{"formula": "FeNi6Pt", "sg": "#123", "case": "+4.5% (001) biaxial strain", "xc": "GGA-PBEsol", "magnetic moment per atom [Bohr magnetons per atom]": 0.8}
{"formula": "Co2NiTi", "sg": "#123", "case": "-0.8% (100) biaxial strain", "xc": "DFT-LDA", "magnetic moment per atom [Bohr magnetons per atom]": 0.3}
{"formula": "AgAuF6Mn2", "sg": "#2", "xc": "r2SCAN meta-GGA", "magnetic moment per atom [Bohr magnetons per atom]": 0.0}
{"formula": "AuBa4O6V", "sg": "#63", "xc": "r2SCAN meta-GGA", "magnetic moment per atom [Bohr magnetons per atom]": 0.2}
{"formula": "Co3Fe4Rh", "sg": "#123", "case": "-2.4% (001) biaxial strain", "xc": "DFT-LDA", "magnetic moment per atom [Bohr magnetons per atom]": 2.1}
{"formula": "MnFe2Ni", "sg": "P4mm", "xc": "DFT-LDA", "remark": "doubtful", "magnetic moment per atom [Bohr magnetons per atom]": 0.6}
{"formula": "Cs2FeMnS4", "sg": "#44", "case": "-3% (001) biaxial strain, out-of-plane dimension fixed", "xc": "optB88-vdW", "remark": "not the ground state", "magnetic moment per atom [Bohr magnetons per atom]": 0.5}
{"formula": "Li2IrO3 (lithium iridate)", "sg": "#12", "case": "[001] axis strained by +3%, remaining dimensions unchanged", "xc": "vdW-DF-cx", "magnetic moment per atom [Bohr magnetons per atom]": 0.2}